trigonal CsVMo2O8(10-10) surface (#164), 14.7 Å film / HSE06 / electron affinity (EA) 3.56 eV
orthorhombic barium cobaltite(100) surface (#63), 5.7 Å film / r²SCAN+rVV10 / electron affinity (EA) 3.33 eV
NaMgCuF6 (P312), (11-20) surface, 10.3 Å film / HSE06 (remark: doubtful: the run may have ended in a false, metastable or unconverged electronic or spin state) / electron affinity (EA) 6.95 eV
monoclinic Bi2SO6(001) surface (#15), 7.8 Å film / PBEsol / electron affinity (EA) 2.83 eV